Computed values

KNaSO4 (P-3m1), electrons | r2SCAN + SOC | peak τ-scaled power factor σS²/τ at room temperature: 3.1 ×10¹⁰ W/(m K² s) | peak τ-scaled power factor σS²/τ at 600 K: 8.5 ×10¹⁰ W/(m K² s) | peak τ-scaled power factor σS²/τ at 900 K: 15 ×10¹⁰ W/(m K² s)
ScRhTe (F-43m), electrons | HSE06 + SOC | peak τ-scaled power factor σS²/τ at room temperature: 19 ×10¹⁰ W/(m K² s) | peak τ-scaled power factor σS²/τ at 600 K: 47 ×10¹⁰ W/(m K² s) | peak τ-scaled power factor σS²/τ at 900 K: 82 ×10¹⁰ W/(m K² s)
RbLaF4 (#62), p-type carriers | r2SCAN + SOC (remark: The holes are so heavy that they may hop rather than move in bands, which the calculation assumes) | peak τ-scaled power factor σS²/τ at room temperature: 6.5 ×10¹⁰ W/(m K² s) | peak τ-scaled power factor σS²/τ at 600 K: 6.0 ×10¹⁰ W/(m K² s) | peak τ-scaled power factor σS²/τ at 900 K: 5.4 ×10¹⁰ W/(m K² s)
PrSF (#129), CB electrons | HSE06 | peak τ-scaled power factor σS²/τ at room temperature: 3.0 ×10¹⁰ W/(m K² s) | peak τ-scaled power factor σS²/τ at 600 K: 8.5 ×10¹⁰ W/(m K² s) | peak τ-scaled power factor σS²/τ at 900 K: 15 ×10¹⁰ W/(m K² s)
LuGaO3 (#194), CB electrons | HSE06 + SOC | peak τ-scaled power factor σS²/τ at room temperature: 2.4 ×10¹⁰ W/(m K² s) | peak τ-scaled power factor σS²/τ at 600 K: 6.7 ×10¹⁰ W/(m K² s) | peak τ-scaled power factor σS²/τ at 900 K: 13 ×10¹⁰ W/(m K² s)
CdP4 (P21/c), holes | HSE06 + SOC | highest power factor normalised by the relaxation time at room temperature with a Seebeck coefficient of magnitude no less than 100 microvolts per K: 3.4 ×10¹⁰ W/(m K² s)
BaAg2Se2 (#164), p-type carriers | r2SCAN + SOC (remark: The undoped crystal's own electrons and holes change the coefficient by 10 μV/K or more up to 10¹⁸ per cm³ at 900 K, and the second set's often at heavier doping and lower temperature too. Those values hang on the gap, and on giving electrons and holes the same relaxation time. r2SCAN usually makes a gap too narrow. HSE06 gives these bands a gap of 1.50 eV) | peak τ-scaled power factor σS²/τ at room temperature: 11 ×10¹⁰ W/(m K² s) | peak τ-scaled power factor σS²/τ at 600 K: 37 ×10¹⁰ W/(m K² s) | peak τ-scaled power factor σS²/τ at 900 K: 65 ×10¹⁰ W/(m K² s)
AgZnGaS3 (#8), p-type carriers | r2SCAN + SOC | peak τ-scaled power factor σS²/τ at room temperature: 13 ×10¹⁰ W/(m K² s) | peak τ-scaled power factor σS²/τ at 600 K: 25 ×10¹⁰ W/(m K² s) | peak τ-scaled power factor σS²/τ at 900 K: 33 ×10¹⁰ W/(m K² s)